Calculated properties

Formula	Space group	Theory	Result
Sn6AsTe3S2	No. 12	r²SCAN+rVV10	mean Bader atomic volume of tin 23.6 Å^3; mean Bader atomic volume of arsenic 27.4 Å^3; mean Bader atomic volume of tellurium 35.5 Å^3; mean Bader atomic volume of sulfur 26.6 Å^3
Sc6Sb3As2Te	C2/m	r2SCAN	mean Bader atomic volume of scandium 11.9 Å^3; mean Bader atomic volume of antimony 37.3 Å^3; mean Bader atomic volume of arsenic 32.5 Å^3; mean Bader atomic volume of tellurium 36.3 Å^3
BaCuIn	No. 62	r2SCAN	mean Bader atomic volume of barium 28.0 Å^3; mean Bader atomic volume of copper 23.0 Å^3; mean Bader atomic volume of indium 29.7 Å^3
Ti3SiN2	No. 194	r2SCAN	mean Bader atomic volume of titanium 8.7 Å^3; mean Bader atomic volume of silicon 19.6 Å^3; mean Bader atomic volume of nitrogen 11.1 Å^3
Zn2Ga7Al2	No. 12	r2SCAN	mean Bader atomic volume of zinc 15.9 Å^3; mean Bader atomic volume of gallium 19.6 Å^3; mean Bader atomic volume of aluminum 13.2 Å^3
SrGaF5	No. 87	r2SCAN	mean Bader atomic volume of strontium 17.3 Å^3; mean Bader atomic volume of gallium 6.3 Å^3; mean Bader atomic volume of fluorine 14.3 Å^3
Y2V2O7	Fd-3m	r²SCAN+U	mean Bader atomic volume of yttrium 11.9 Å^3; mean Bader atomic volume of vanadium 7.0 Å^3; mean Bader atomic volume of oxygen 12.5 Å^3
BaRhSn	No. 14	r2SCAN	mean Bader atomic volume of barium 29.0 Å^3; mean Bader atomic volume of rhodium 27.1 Å^3; mean Bader atomic volume of tin 31.8 Å^3
Ba5Bi3	No. 193	r²SCAN+rVV10	mean Bader atomic volume of barium 33.9 Å^3; mean Bader atomic volume of bismuth 58.1 Å^3
Mg5Ni6Ge	No. 71	r2SCAN	mean Bader atomic volume of magnesium 5.3 Å^3; mean Bader atomic volume of nickel 19.7 Å^3; mean Bader atomic volume of germanium 15.3 Å^3
V4O7F5	No. 1	r²SCAN+U	mean Bader atomic volume of vanadium 6.7 Å^3; mean Bader atomic volume of oxygen 14.5 Å^3; mean Bader atomic volume of fluorine 13.3 Å^3
ScMgNiPt	No. 216	r2SCAN	mean Bader atomic volume of scandium 10.1 Å^3; mean Bader atomic volume of magnesium 5.4 Å^3; mean Bader atomic volume of nickel 18.6 Å^3; mean Bader atomic volume of platinum 28.8 Å^3
Y3Mg3RhGa2	No. 189	r2SCAN	mean Bader atomic volume of yttrium 17.9 Å^3; mean Bader atomic volume of magnesium 7.8 Å^3; mean Bader atomic volume of rhodium 44.7 Å^3; mean Bader atomic volume of gallium 38.1 Å^3
BaCa2SbAs	P4mm	r²SCAN+rVV10	mean Bader atomic volume of barium 34.7 Å^3; mean Bader atomic volume of calcium 16.6 Å^3; mean Bader atomic volume of antimony 70.0 Å^3; mean Bader atomic volume of arsenic 58.0 Å^3
Rb4Ba2SnP4	No. 9	r²SCAN+rVV10	mean Bader atomic volume of rubidium 30.2 Å^3; mean Bader atomic volume of barium 29.7 Å^3; mean Bader atomic volume of tin 21.7 Å^3; mean Bader atomic volume of phosphorus 41.5 Å^3
UNp2O6	Immm	r²SCAN+U	mean Bader atomic volume of uranium 16.0 Å^3; mean Bader atomic volume of neptunium 15.6 Å^3; mean Bader atomic volume of oxygen 12.4 Å^3
SbP3O9	Cc	r2SCAN	mean Bader atomic volume of antimony 18.1 Å^3; mean Bader atomic volume of phosphorus 2.9 Å^3; mean Bader atomic volume of oxygen 16.7 Å^3
ErSI	Pmmn	r²SCAN+rVV10	mean Bader atomic volume of erbium 15.2 Å^3; mean Bader atomic volume of sulfur 31.5 Å^3; mean Bader atomic volume of iodine 52.1 Å^3
Zr4AuAlN2	No. 187	r2SCAN	mean Bader atomic volume of zirconium 14.1 Å^3; mean Bader atomic volume of gold 26.2 Å^3; mean Bader atomic volume of aluminum 24.3 Å^3; mean Bader atomic volume of nitrogen 12.5 Å^3
MoNi2Pt9	No. 123	r2SCAN	mean Bader atomic volume of molybdenum 11.9 Å^3; mean Bader atomic volume of nickel 10.2 Å^3; mean Bader atomic volume of platinum 16.0 Å^3
CaLa3In4	No. 123	r2SCAN	mean Bader atomic volume of calcium 15.2 Å^3; mean Bader atomic volume of lanthanum 26.5 Å^3; mean Bader atomic volume of indium 36.8 Å^3
BaRh2Sn2	No. 70	r2SCAN	mean Bader atomic volume of barium 27.8 Å^3; mean Bader atomic volume of rhodium 24.0 Å^3; mean Bader atomic volume of tin 25.4 Å^3
Ti5TaCo6	No. 65	r2SCAN	mean Bader atomic volume of titanium 9.9 Å^3; mean Bader atomic volume of tantalum 15.1 Å^3; mean Bader atomic volume of cobalt 16.3 Å^3
SrIn2Sn	P21/m	r2SCAN	mean Bader atomic volume of strontium 22.8 Å^3; mean Bader atomic volume of indium 33.1 Å^3; mean Bader atomic volume of tin 35.7 Å^3